Simulation summary

formula, system, functional, remark, mean IE of the two faces [eV], electron affinity averaged over both surfaces [eV]
isolated slab with 6 metal-atom layers built from bulk P42/nmc Hf₀.₅Zr₀.₅O₂ in the (110) orientation, "top and bottom each with 2 extra O as peroxide per 26 Å² cell, alternating atomic layers of Hf and Zr, (hkl) in the 3.6 × 3.6 × 5.2 Å setting", HSE06 on r2SCAN+rVV10 geometries, not checked against measurements; it may have no barrier to the lower form; only metastable; the k-mesh can miss a band edge, 8.00, 3.31